DFT results

We ran MACE-MPA-0 (machine-learned potential) on a (100) slab of Ag2Se (space group #63) (4.5 Å film) and found that its surface formation energy is 0.23 J/m^2. When a neutral aluminum monovacancy in Sc2InAl2N5 (space group #166) (40-atom cell) is calculated with GGA-PBEsol, the mean outward relaxation of the nearest neighbours around the defect is 0.119 angstrom and the maximum host-atom displacement is 0.138 angstrom. We ran GGA-PBE on a (100) slab of SrLaGaO4 (space group #107) (3.8 Å film) (remark: doubtful: it includes the strain energy of another functional's geometry) and found that its surface formation energy is 0.88 J/m^2. We ran r²SCAN on Y2Lu2SO5 (space group #5) and found that its theoretical bandgap energy is 4.15 eV. We ran r²SCAN on Pd substituting for Ru (next to 4 Al, 4 Ru and 4 Ti) in Ti2Ru3Al3 (space group P-4m2) (1 in 12) and found that its density of states within about 0.4 eV of the Fermi energy is 0.587 states/eV per atom. Measurements on PdSi (Pnma) find a formation enthalpy of -57.7 kJ/mol, or -0.299 eV/atom (298 K). When MnP-type PdSi is calculated with optB88-vdW, the formation energy per atom is -0.40 eV/atom. When Ti2CSi (space group #31) is calculated with PW91, the density of states within about 0.2 eV of the Fermi energy is 0.398 states/eV per atom. When ordered PbS0.8Se0.2 (space group #166) is calculated with GGA-PBEsol, the a-axis lattice constant is 4.201 angstrom, the unit-cell parameter c is 51.45 angstrom, the density ρ is 7.875 g/cm³, the average nearest-neighbor distance is 2.962 angstrom and the shortest interatomic distance is 2.953 angstrom. We ran GGA-PBEsol on a (0001) slab of β-Si3N4 (4.4 Å film) and found that its ionization potential is 5.90 eV. When a substitutional gold impurity at the magnesium site (site 2 of 2) in MgTiGeO5 (space group #38) (1 in 6) is calculated with vdW-DF-cx, the net spin magnetic moment per cell is 1 μ_B and the maximum atom-resolved spin moment is 0.423 μ_B. When the (001) surface of rock-salt MgSe (space group Fm-3m) (8.2 Å film) is calculated with HSE06@PBE, the ionization potential is 5.92 eV. When the (110) surface of HfTiO4 (space group I41/amd) (9.5 Å film) is calculated with GGA-PBEsol, the ionization potential is 7.53 eV. We ran MACE-MPA-0 (machine-learned potential) on the (100) surface of In5As3Sb2 (space group Imm2) (9.0 Å film) and found that its surface formation energy is 0.41 J/m^2. When a neutral indium monovacancy in MgInAlO4 (space group #74) (28-atom cell) is calculated with r²SCAN, the mean outward relaxation of the nearest neighbours around the defect is 0.072 angstrom and the maximum host-atom displacement is 0.109 angstrom. When a (10-10) slab of CoCu (space group #164) (8.6 Å film) is calculated with GGA-PBEsol, the surface formation energy is 2.17 J/m^2. We ran GGA-PBEsol on ordered Al1.25In0.75O3 (space group #1) and found that its volume per atom is 9.5 Å³ per atom. When the (010) surface of PdNiSi2 (space group Pmc21) (5.9 Å film) is calculated with AM05, the work function is 4.19 eV. We ran GGA-PBEsol on a (100) slab of Ti2Mo3 (space group #12) (12.7 Å film) and found that its work function is 3.51 eV. When NiS (space group P-3m1) is calculated with GGA-PBE, the a-axis lattice constant is 3.451 angstrom and the unit-cell parameter c is 5.190 angstrom. We ran GGA-PBE on a neutral P interstitial in B2PSb (space group P3m1) (36-atom cell) (remark: doubtful: the moment doesn't fit the electron count, so bands are partly filled on this k-mesh) and found that its net spin magnetic moment per cell is 0.852 μ_B and its maximum atom-resolved spin moment is 0.180 μ_B. When Sn2S2SeTe (space group Cm) is calculated with LDA, the formation energy per atom is -0.30 eV/atom. We ran optB86b-vdW on Sn2Si3CGe4 (space group #44) and found that its density of states within about 0.4 eV of the Fermi energy is 0.145 states/eV per atom. We ran PET-OMat-S (machine-learned potential) on substitutional manganese in Ni (1 in 27) and found that its substitution energy is -0.44 eV. When Hf2CN (space group C2/m) is calculated with GGA-PBE, the theoretical bandgap energy is 0.00 eV.